Calculated properties

Within r2SCAN+rVV10, the reaction HfCp(NMe2)3 → Hf(C5H5)(NMe2)2* + NMe2* (HfCp(NMe2)3 = (cyclopentadienyl)tris(dimethylamido)hafnium) at a full inhibitor layer of C6H6 (bound by C6H6 → C6H6*; 2.5 per nm²) on bare Ru(0001) (1.57 nm² cell) (remark: includes a rearrangement of the surface; the inhibitors move aside, over an unknown barrier) is found to have a reacting Hf–N bond distance at the saddle point of 3.60 Å and a reacting N–Ru bond distance at the saddle point of 2.06 Å.
As on In's site in wurtzite InN in P63mc (charge +2, no free-carrier scattering, 1e20 defects/cm³) was studied in r2SCAN + T-matrix and Boltzmann transport (remark: this method missed its lab check on dopants that give free carriers; the defect's scattering is probably a little low), where its mean inverse phonon lifetime at 0.5 THz from defect-induced force-constant changes alone equals 0.0089 ns⁻¹, its mean inverse phonon lifetime at 1 THz from defect-induced force-constant changes alone equals 0.15 ns⁻¹, its mean inverse phonon lifetime at 1.5 THz from defect-induced force-constant changes alone equals 0.91 ns⁻¹, its mean inverse phonon lifetime at 2 THz from defect-induced force-constant changes alone equals 3.9 ns⁻¹, its mean inverse phonon lifetime at 3 THz from defect-induced force-constant changes alone equals 38 ns⁻¹ and its mean inverse phonon lifetime at 4 THz from defect-induced force-constant changes alone equals 51 ns⁻¹.